wurtzite BeO, B-B pair (BBe–BBe), charge 0, atom: B with 3 O at 1.51 to 1.69 Å and 1 B at 1.73 Å, part of the defect / r²SCAN ΔSCF (remark: such values missed their lab check, which had only other elements) / B 1s core-level binding energy shift relative to substitutional B on the Be site in charge state +1: -2.89 eV / B 1s BE shift due to initial-state effects, relative to the B-on-Be defect at q = +1: -2.35 eV / final-state screening term in ΔE$_B$(B 1s) relative to B_Be(q = +1): -0.54 eV
4H-SiC, B-Cl pair (BSi–ClC), 4H polytype, charge +2, on the Si site with 4 C at 1.88 to 1.89 Å and the C site with 4 Si at 1.88 to 1.90 Å, atom: B with 3 C at 1.64 to 1.65 Å, part of the defect / r²SCAN ΔSCF (remark: such values missed their lab check, which had only other elements) / B 1s core-level binding energy shift relative to substitutional B on the Si site in charge state -1: 1.83 eV / B 1s BE shift due to initial-state effects, relative to the B-on-Si defect at q = -1: 1.66 eV / final-state screening term in ΔE$_B$(B 1s) relative to B_Si(q = -1): 0.17 eV
hydroxylated α-Al$_2$O$_3$(0001) slab carrying 15.3 bridging OH groups per square nanometer of surface, B atom (bonded to 3 O of the surface) of the adsorbed product of the step O-H* + (O)2BCl* → (O)3B* + HCl (earlier: BCl3 binds at O-H and loses Cl as HCl, then the grafted group loses Cl as HCl to another O-H), adsorption density 0.73 nm⁻² / r²SCAN ΔSCF on r²SCAN+rVV10 geometries (remark: not checked against measurements; the product may have lower forms) / XPS chemical shift of B 1s vs. B bonded to 3 Cl in BCl$_3$(g): -3.74 eV / B 1s CLS in the initial-state approximation, relative to B bonded to 3 Cl in an isolated BCl$_3$ molecule: -3.42 eV / final-state term of ΔBE(B 1s) vs. gas-phase BCl$_3$ (reference B bonded to 3 Cl): -0.32 eV
HfSiO$_4$ (I4$_1$/amd), B-Y pair (BSi–YHf), charge 0, atom: B with 4 O at 1.38 to 1.54 Å, part of the defect / PBEsol ΔSCF on r²SCAN geometries (remark: such values missed their lab check, which had only other elements) / B 1s core-level binding energy shift relative to substitutional B on the Si site in charge state -1: 0.94 eV
clean GaN(10$\bar{1}$0) surface, B atom (in B2H6; bonded to 4 H) of reacted B2H6 (rearranged), adsorption density 1.01 nm⁻² / r²SCAN ΔSCF on r²SCAN+rVV10 geometries (remark: not checked against measurements; other products may be lower) / B 1s core-electron binding energy shift (ΔCEBE) relative to B bound to 4 H and B in an isolated B$_2$H$_6$ molecule: -2.81 eV / initial-state contribution to the B 1s core-level shift relative to B bonded to 4 H and B in gas-phase B$_2$H$_6$: -0.29 eV / B 1s final-state shift vs. B with 4 H and one B as nearest neighbors in B$_2$H$_6$ vapor: -2.52 eV